DFT results

We ran RPBE at r²SCAN's lattice on a C-for-O substitution complexed with a H interstitial defect in monoclinic Ga2O3 (charge +1, at a 3-fold site of O, C1 symmetry) and found that its H-O bond distance at the defect in the 80-site cell with one k-point is 1.051 Å, its r(H···O) (defect H to nearest acceptor it faces, 80-site cell, 1×1×1 k-mesh) is 1.454 Å and its C-O bond distance at the defect in the 80-site cell with one k-point is 1.596 Å.
We ran PBEsol on In2Ca2SrGe (Cmcm) (r2SCAN structure, axes a < b < c) and found that its ballistic conductance per unit area across the (001) plane is 0.121 ×10¹⁵ S/m², its ballistic conductance per unit area across the (100) plane is 0.377 ×10¹⁵ S/m², its ballistic conductance per unit area across the (010) plane is 0.114 ×10¹⁵ S/m², its ballistic conductance per unit area across the (110) plane is 0.355 ×10¹⁵ S/m², its ballistic conductance per unit area across the (101) plane is 0.359 ×10¹⁵ S/m² and its ballistic conductance per unit area across the (011) plane is 0.131 ×10¹⁵ S/m².
We ran DD-PBE0 on V_O in a-In-Ga-O (In:Ga = 3:1) (remark: a learned potential made the glass; may be too deep; leaves out levels buried in the valence band; some of its traps are shallow in r2SCAN, and may ionise in a larger cell) and found that its σ of the occupied KS defect level over sites, charge 0 is 0.36 eV.
We ran HSE06 on Er-doped tetragonal (P42/nmc) Hf0.5Zr0.5O2 with Er on 6.25% of cation sites and compensating vacancies on 1.56% of O sites (stress-free, one quasi-random Hf15Zr15Er2O63 cell) (remark: not checked against measurements) and found that its pseudocubic lattice parameter, shortest axis is 5.082 Å, its length of the middle pseudocubic axis is 5.090 Å and its longest cell edge in the pseudocubic setting is 5.173 Å.
We ran r²SCAN+rVV10 on a Pca2_1 ZrO2 (001) slab in vacuum (6 cation layers) (polar axis c, with 2 HF taken up on each face per 27 Å² cell, faces named by its polarization as cut) (remark: not checked against measurements; the film left that phase as it relaxed, and what it became depends on the search) and found that its half the slab's total excess 2D stress along the 5.06 Å lattice vector (tensile positive) is -5.04 N/m, its excess stress per surface transverse to the 5.06 Å cell edge (positive values tensile) is -5.85 N/m and its excess shear stress per face along the 5.06 Å cell edge (absolute value) is 0.03 N/m.
We ran r²SCAN+rVV10 on originally adsorbate-free NiSi(010) (space group setting Pnma, shortest cell edge b) after an uptake of 3.5 H atoms/nm² (1.13 nm² cell) (remark: the starting surface has a lower form) and found that its E_vac − EF is 4.90 eV and its work function change relative to the unmodified surface is 0.12 eV.
When an O atom (bonded to 4 In; 3.24 Å from the defect) at an O vacancy (charge 0; the missing O was bonded to 3 In; nearest metals In at 1.5 Å, In at 1.9 Å, In at 2.9 Å, In at 3.5 Å and In at 3.7 Å) in amorphous In-Ga-Zn oxide (In:Ga:Zn = 4:1:1) is calculated with HSE06 on r²SCAN geometries (remark: such values missed their lab check; a learned potential made the glass; the structure isn't a minimum in HSE06), the nuclear quadrupole coupling constant C_Q of ¹⁷O is -3.05 MHz.
We ran r²SCAN-D4//ωB97X-D3(BJ) on dissociative electron ionisation of an isolated MgClI molecule into MgI⁺, atomic chlorine and 2 outgoing electrons (remark: not checked against measurements) and found that its 0 K thermochemical threshold energy is 12.18 eV.
We ran r²SCAN-D4//ωB97X-D3(BJ) on HfCl4 + AlI3 → HfCl3I + AlClI2 (gas-phase ligand exchange) (remark: not checked against measurements) and found that its ΔrH(298 K) is 5.9 kJ mol⁻¹.
When the (111) surface of CdTe (F-43m) (18.9 Å slab, with a stepped cut in a cell of 9.27 × 9.27 Å at 60°, on one of the slab's two faces, for the outermost Cd atom) is calculated with r2SCAN (remark: may depend on the slab's thickness), the QTAIM charge (lower of the 2 different values it takes) is 0.55 e, the QTAIM charge (higher of the 2 different values it takes) is 0.63 e, the shorter of the 2 distinct Cd–Te nearest-neighbour distances is 2.741 Å and the longer of the 2 distinct Cd–Te nearest-neighbour distances is 2.796 Å.
We ran HSE06 on a P-for-In substitution in c-In2O3 (in its lowest form at each charge) (remark: not checked against measurements) and found that its lowest principal elastic dipole moment at charge +2 and EF = Ev (positive sign: defect expands the lattice) is -6.0 eV, its intermediate principal value of the elastic dipole tensor (positive = expansive) for charge state +2, Fermi level at the VBM is -4.9 eV and its P_max(q = +2, EF = E_VBM), largest eigenvalue of the elastic dipole tensor (positive = expansion) is 3.0 eV.
When tetragonal HfO2:Ti (P42/nmc, Ti at 6.25% of cations) (clamped to the polar phase's (001) plane at -3% biaxial strain, in its own lowest orientation, one quasi-random Hf30Ti2O64 cell) is calculated with r²SCAN+rVV10 (remark: the tetragonal cell is distorted, and is tetragonal only on average), the average Bader charge of Ti is 2.34 e, the average Bader charge of Hf is 2.73 e and the average Bader charge of O is -1.35 e.